We ran r2SCAN on Co₃CuS₈ (space group #148) and found that its magnetization is 0.13 T and its Fermi-level spin polarization is 78 %.

When Tl3CuF6 (space group I4/mmm) is calculated with r2SCAN+U, the shortest Cu–F distance is 1.93 Å and the shortest Tl–F distance is 2.31 Å.

When Al₂AgTa (space group #123) is calculated with r2SCAN, the shortest Ag–Ag distance is 2.84 Å, the shortest Al–Al distance is 2.84 Å and the shortest Ta–Ta distance is 2.84 Å.

When Ga₃CoNa₃O₈ (space group #166) is calculated with r2SCAN+U, the me* is 1.20 m0.

We ran r2SCAN+SOC on Pb₂CaAs₂O₆ (space group #12) and found that its spin-splitting energy ΔE (VB) is 0.00 meV, its k-linear spin-splitting coefficient of the valence band is 0.00 eV Å, its conduction-electron spin splitting is 0.00 meV and its k-linear conduction-band spin-splitting coefficient is 0.00 eV Å.

When GaTlFr₂Cl₆ (space group #225) is calculated with r2SCAN+rVV10, the splitting of the top two valence bands is 0.84 eV.

We ran HSE06 on VLa₂BaN₄ (space group #63) and found that its calculated Eg is 0.0 eV.

When Ag₅PtPd₂ (space group #71) is calculated with r2SCAN, the Fermi-level density of states g(EF) in the presence of SOC is 0.36 per eV per atom.

We ran HSE06 on RhEuO₃ (space group #62) and found that its calculated Eg is 1.8 eV.

When W₁₄VTi (space group #65) is calculated with r2SCAN, the average QTAIM atomic volume of Ti is 9.3 Å^3, the average QTAIM atomic volume of V is 10.4 Å^3 and the average QTAIM atomic volume of W is 16.5 Å^3.

We ran r2SCAN on TmYO₂CN₂ (space group #156) and found that its me* is 0.75 m0.

We ran r2SCAN on Sc₄Sb₂N (space group #139) and found that its electric field gradient Vzz at Sb is -3.02 ×10²¹ V/m², its asymmetry parameter of the electric field gradient at Sb is 0.00, its magnitude of the Sb quadrupole coupling constant is 39.7 MHz, its highest Sb NQR frequency is 11.9 MHz, its electric field gradient Vzz at N is 2.65 ×10²¹ V/m² and its asymmetry parameter of the electric field gradient at N is 0.00.